Within DFT-r2SCAN, Bi2O3 (space group P42/nmc) is found to have an energy separation between the two highest valence bands of 0.00 eV.
monoclinic RbPu4O12 (space group C2/m, #12) was studied in DFT-HSE06, where its calculated band gap Eg equals 1.6 eV.
Within r2SCAN+rVV10, orthorhombic KRaAs (space group Pnma, #62) is found to have a calculated Eg^dir (with SOC) of 0.65 eV.
Within DFT-r2SCAN, orthorhombic Mg6In5Bi (space group Cmmm, #65) is found to have a real dielectric function ε1(633 nm) of -23 and an imaginary part of the dielectric constant at a wavelength of 633 nm of 21.
Within DFT-r2SCAN, hexagonal NbNiGa (space group P-6m2, #187) is found to have a Nb 4d partial density of states at the Fermi level per eV per Nb atom of 0.74, a Ni 3d partial density of states at the Fermi level per eV per Ni atom of 0.51, a Ga 4s partial density of states at the Fermi level per eV per Ga atom of 0.020 and a Ga 4p partial density of states at the Fermi level per eV per Ga atom of 0.18.
Within r2SCAN shifted to the HSE06 gap, Cu3ScO6 (space group Cmmm) is found to have an a-axis refractive index at 589 nm of 3.87, a b-axis refractive index at 589 nm of 4.16 and a refractive index at 589 nm for light polarized along c of 4.09.
Within DFT-r2SCAN, Pd4Pt5 (space group Immm) is found to have a ⟨V_Bader⟩(Pd) of 14.2 Å3 and a ⟨V_Bader⟩(Pt) of 15.8 Å3.
Within DFT-r2SCAN, Sc3AgC (space group Imma) is found to have a density of states at the Fermi energy of 0.96 per eV per atom.
CuCd2V2O8 (space group P-1) was studied in r2SCAN+U, where its ΔE_hull equals 17 meV atom⁻¹ and its calculated density equals 5.06 g/cc.
rhombohedral NaSr2InI6 (space group R3, #146) was studied in r2SCAN+rVV10, where its mean Bader effective charge QB of Na equals 0.87 e, its mean Bader effective charge QB of Sr equals 1.55 e, its mean Bader effective charge QB of In equals 0.64 e and its mean Bader effective charge QB of I equals -0.77 e.
Within DFT-r2SCAN, orthorhombic La4GaGe3 (space group Pmm2, #25) is found to have a ρλ along the worst axis of 267 ×10⁻¹⁶ Ω m².
Within DFT-HSE06, CsCuNiF5 (space group Imma) is found to have a calculated band gap Eg of 4.0 eV.
hexagonal Mg3AuGa3Ge2 (space group P-62m, #189) was studied in DFT-r2SCAN, where its bulk modulus B0 equals 73 GPa.
monoclinic SrVHTeO6 (space group P2_1/c, #14) was studied in DFT-r2SCAN, where its number of 5p electrons per tellurium atom in filled states equals 1.9, its occupied Te 5p band center relative to the valence band maximum equals -3.90 eV, its number of 2p electrons per oxygen atom in filled states equals 4.9 and its occupied O 2p band center relative to the valence band maximum equals -2.13 eV.
Y2Cu7 (space group R-3m) was studied in DFT-r2SCAN, where its number of 4d electrons per yttrium atom in filled states equals 2.3, its occupied Y 4d band center relative to the Fermi level equals -2.55 eV, its number of 3d electrons per copper atom in filled states equals 9.7 and its occupied Cu 3d band center relative to the Fermi level equals -3.23 eV.
Within r2SCAN+rVV10, cubic Na8SnSb4 (space group Fd-3m, #227) is found to have a me* (DOS) of 0.21 m0, a 300 K effective density of conduction-band states NC of 2.3e+18 cm^-3, an energy difference between the first and second conduction bands of 0.42 eV, a hole effective mass mh* of 1.6 m0, a mdh* of 6.8 m0 and a valence-band effective DOS at 300 K of 4.4e+20 cm^-3.